DFT results

crystal; symmetry; system; theory; remark; result
GaP (F-43m) with Si on 3.12% of the P sites (7.7×10²⁰ cm⁻³); -; periodic array of neutral dopants, at the undoped r2SCAN lattice, no spin-orbit coupling; LAK on r2SCAN geometries; not checked against measurements; "Fermi level below the valence band edge (undoped host with as many holes in rigid bands) 0.208 eV; density of states at the Fermi level (undoped host with as many holes in rigid bands) 5.7e+21 per eV per cm³"
CH3OH* decomposition to CH2OH* + H* over Rh(211) in the presence of coadsorbed ethylcyclopentadienyl (EtCp) at 1.7 nm⁻²; -; slab area 1.78 × 10⁻¹⁴ cm² per cell; r2SCAN+rVV10//rev-vdW-DF2; "the same calculation in rev-vdW-DF2 missed its lab check on clean surfaces' barriers; the slab's lower magnetic state isn't used"; "activation barrier from the adsorbed reactant 0.50 eV; reverse activation barrier from the separately adsorbed products 0.87 eV"
polar orthorhombic (Pca21) HfO2 with Y on 6.25% of the cation sites and V on 6.25% of the cation sites; -; stress-free, one quasi-random Hf28Y2V2O64 cell, uniform polarization reversal with the polar and spacer layers swapping roles; DFT-LDA; "not checked against measurements; another path to the same state is lower"; switching barrier 93.5 meV per formula unit
In-Ga-O in the amorphous phase (In:Ga at. ratio 1:5); -; "Ga atom (bonded to 4 O; 2.99 Å from the defect) at an O vacancy holding one H (charge +1; as H on metal; the missing O was bonded to 4 Ga; nearest metals Ga at 1.9 Å, Ga at 2.1 Å, Ga at 2.5 Å, Ga at 2.7 Å and Ga at 3.0 Å)"; r2SCAN meta-GGA; "not checked against measurements; a learned potential made the glass; the structure isn't a minimum in HSE06; includes a lasting rearrangement of the glass; without the cell's charged background, about 0.2 eV higher per unit of positive charge; with the core hole its sign may differ"; "initial-state Ga 1s binding-energy shift (relative to its element's mean in the defect-free film) -0.17 eV; initial-state Ga 1s binding-energy shift (relative to the same atom without the defect) 0.04 eV"
(101)-oriented alpha-cristobalite SiO2 with 4.9 Q3 Si-OH surface sites per nm²; -; "band of the rock of CH3 bonded to Si (mixed with the bend of OH bonded to Si; the highest in wavenumber of 3 such; 4 modes per cell) at the reacting site after the step O-H* + SiMe3(NMe2) → O-SiMe3* + HNMe2, computational cell 1.6 nm² in area"; DFT (PBEsol); "not checked against measurements; the product may have lower forms; rough, from few k-points"; infrared intensity (per cell, summed over both in-plane directions) 690 km/mol
atomic I adsorbed on Si-terminated MnP-type RhSi(011) (axes b < a < c) precovered with 4.4 CH2CHCH2 per nm²; -; slab area 1.58 × 10⁻¹⁴ cm² per cell; rev-vdW-DF2; this method missed its lab check on clean surfaces; "adsorption energy (negative if bound) -2.06 eV; change in adsorption energy from the clean surface (positive if weaker) 0.51 eV"
perovskite GdScO3; -; (110) film at 0% biaxial strain, space group P-1; DFT (PBEsol); not checked against measurements; "strain energy relative to the stress-free cell 23.0 meV per formula unit; mean in-plane stress (positive if tensile) -0.4 GPa"
gas-phase oxidative addition Ir(MeCp) + H2S → IrH(MeCp)(SH); -; -; ωB97X-D3(BJ); -; Hirshfeld charge on the Ir in the product 0.07 e
a-InGaZnO (In:Ga:Zn = 1:4:1); -; "O atom (bonded to 2 In, 1 Ga and 1 Zn; 3.75 Å from the defect) at interstitial H (charge -1; as H on metal; nearest metals Ga at 1.6 Å, Zn at 1.8 Å, Ga at 2.8 Å, Ga at 2.9 Å and In at 3.1 Å)"; r2SCAN meta-GGA; "such values missed their lab check; a learned potential made the glass; usually not the lowest form at this charge; includes a lasting rearrangement of the glass"; "quadrupole coupling C_Q of ¹⁷O -2.56 MHz; field-gradient asymmetry η 0.82"
perovskite-phase BaTiO3 with Ca occupying 2 of the Ba sites and Zr occupying 2 of the Ti sites in 8 formula units; -; Cm structure, one quasi-random supercell, no external stress, pseudo-cubic axes a, b, c from shortest to longest; DFT-LDA; "not checked against measurements; includes local shifts around the defects"; "mean polar displacement of Ti along a 0.020 Å; mean polar displacement of Ti along b 0.020 Å; mean polar displacement of Ti along c 0.207 Å"
(2×1)-reconstructed Si0.5Ge0.5(100) surface with each dimer atom terminated by one fluorine atom; -; "etch step (*Ge)(*Si)GeF2 + HF(g) → (*Si)GeF3 + *GeH (HF breaking the Ge-Ge back bond; once the site has reacted with 1 F2), at the Ge initially bonded to F at 1.72 and 1.78 Å, Si at 2.40 Å and Ge at 2.43 Å, breaking its 2.43 Å bond, 1.22 nm² cell"; rev-vdW-DF2//r2SCAN+rVV10; "r2SCAN+rVV10 missed its lab check on barriers; one random arrangement of the alloy"; "activation barrier (from the adsorbed state) 1.92 eV; transition-state energy (relative to the separated reactants) 1.44 eV; reverse barrier 1.30 eV"
bare Mo(110); -; I atom (bonded to H, and to 2 Mo of the surface) of intact adsorbed HI, coverage 0.89 per nm²; PBEsol ΔSCF on r2SCAN+rVV10 geometries; "not checked against measurements; at best metastable, as a reacted form is lower"; core-level I 3d5/2 binding-energy shift (relative to I bonded to H in gaseous HI, after adding the adsorbate-free surface's work function) -1.88 eV
gaseous Ru(CH3C(O)CHC(CH2)O)(acac)2; -; acac: acetylacetonate; ωB97M-V//ωB97X-D3(BJ); -; ground-state spin multiplicity 3
In_Hf point defect close to the interface of amorphous HfO2 on amorphous In2O3; -; site in the amorphous HfO2 film, 0.4 Å off interface 1, CN = 6 (O); r2SCAN meta-GGA; "one site in one model; a metastable level in HSE06; not converged with the cell's size; the same calculation in HSE06 missed its lab check"; transition level above valence band of amorphous In2O3 (0/-1) 0.54 eV
α-As2Te3; -; Bi substituting for Te (Bi(Te)), 4i lattice site, nearest-neighbour shell of 3 As atoms, mean separation 2.80 Å; DD-RSH-CAM; this charge state isn't settled; "distance from the Bi atom to its nearest neighbour, As (charge +1) 2.83 Å; displacement of the Bi atom from the lattice site (charge +1) 0.92 Å; distance from the Bi atom to its nearest neighbour, As (charge -1) 2.84 Å; displacement of the Bi atom from the lattice site (charge -1) 0.40 Å"
aqueous-phase reaction Si(C6H5)(OH)2-OSiH3 + H3PO4 breaking the Si-O bond (cluster model of a low-k film or silane monolayer); -; associative pathway, 3 additional explicit waters, etchant concentration 1 mol/L; ωB97M-V/C-PCM//B3LYP-D4; "this method missed its lab check; in ωB97M-V/SMD it lies below a neighboring minimum, so is no barrier from that side"; Gibbs energy of the first transition state relative to the separated reactants (Si-O forms, 25 °C) 45.1 kJ/mol
In-Ga-O in the amorphous phase (In:Ga at. ratio 1:1); -; "O atom (bonded to 1 In and 1 Ga; to 1 In and 2 Ga without the defect; 2.92 Å from the defect) at an O vacancy holding two H (charge +2; as one H on metal and a hydroxyl; the missing O was bonded to 2 In and 1 Ga; nearest metals Ga at 1.8 Å, In at 2.3 Å, In at 2.9 Å, In at 3.7 Å and Ga at 3.7 Å)"; r2SCAN meta-GGA; "not checked against measurements; a learned potential made the glass; without the cell's charged background, about 0.2 eV higher per unit of positive charge; with the core hole its sign may differ"; "initial-state O 1s binding-energy shift (relative to its element's mean in the defect-free film) -0.07 eV; initial-state O 1s binding-energy shift (relative to the same atom without the defect) -0.02 eV"
monoclinic HfO2; P21/c; Pb on Hf's site, charge -1, spin 1/2, about C1 symmetry, nucleus: O with 2 Hf at 1.99 to 2.08 Å and 1 Pb at 2.18 Å, 2.18 Å from the atom with the most spin; r2SCAN on HSE06 geometries; this charge is never the stable one; "quadrupole coupling eQVzz/h of ¹⁷O -2.50 MHz; net spin on the atom (in its Voronoi cell) 0.094 electrons"
AlN; -; O–Zr defect pair (O(N)–Zr(Al)), charge 0, spin 1, about Cs symmetry, nucleus: Al with 4 N at 1.85 to 1.90 Å, 3.33 Å from the atom with the most spin; HSE06 hybrid DFT; the ground state is unsure; "quadrupole coupling eQVzz/h of ²⁷Al -3.21 MHz; field-gradient asymmetry η 0.21; net spin on the atom (in its Voronoi cell) 0.011 electrons; net s spin on the atom (in its PAW sphere) 0.001 electrons; net p spin on the atom (in its PAW sphere) 0.003 electrons; net d spin on the atom (in its PAW sphere) 0.002 electrons"
reaction Ir(EtCp)(CO)2* + O* → Ir(EtCp)(CO)* + CO2* on Ir(111) precovered with 7.4 O per nm²; -; slab area 1.61 × 10⁻¹⁴ cm² per cell; rev-vdW-DF2; "this method missed its lab check on clean surfaces' barriers; the clean surface's cell may differ in width; the clean surface's value is doubtful; it binds differently on the clean surface"; energy of the transition state less that on the clean surface, both relative to the gas 3.46 eV
clean anatase TiO2(101); -; C atom (bonded to O and 2 C) of intact adsorbed acetone, adsorbed at a surface density of 0.86 × 10¹⁴ per cm²; PBEsol ΔSCF on r2SCAN+rVV10 geometries; "not checked against measurements; less sure, as electrons probably drifted into a level that the hole pulls down"; core-level C 1s binding-energy shift (relative to C bonded to O and 2 C in gaseous acetone) -0.06 eV
Ga-Zn-O in the amorphous phase (Ga:Zn at. ratio 5:1); -; "O atom (bonded to 3 Ga; 2.70 Å from the defect) at an O vacancy holding two H (charge +2; as one H on metal and a hydroxyl; the missing O was bonded to 3 Ga; nearest metals Ga at 1.8 Å, Ga at 2.0 Å, Ga at 2.2 Å, Ga at 3.1 Å and Zn at 3.6 Å)"; LAK on r2SCAN geometries; "such values missed their lab check; a learned potential made the glass"; quadrupole coupling C_Q of ¹⁷O 4.29 MHz
monoclinic ZrO2; -; La–Ti defect pair (La(Zr)–Ti(Zr)), charge 0, spin 1/2, about C1 symmetry, nucleus: Zr with 7 O at 2.02 to 2.36 Å, 2.18 Å from the atom with the most spin; DD-PBE0 on HSE06 geometries; a lower, rearranged state exists; "quadrupole coupling eQVzz/h of ⁹¹Zr -41.2 MHz; net spin on the atom (in its Voronoi cell) -0.015 electrons"
clean, distorted cubic TaN(100) surface; -; C atom (bonded to 3 C and Ru) of intact adsorbed Ru(EtCp)2, adsorbed at a surface density of 0.65 × 10¹⁴ per cm²; RPBE ΔSCF on r2SCAN+rVV10 geometries; "not checked against measurements; the thin slab distorts; the surface is metastable, as it has a lower form; a lower magnetic state wasn't used; partly dissociated, with a bond stretched by over 18%; the slab is probably too thin, so it may be 0.4 eV off; a bond of the surface opens"; core-level C 1s binding-energy shift (relative to C bonded to 3 C and Ru in gaseous Ru(EtCp)2, after adding the adsorbate-free surface's work function) -1.93 eV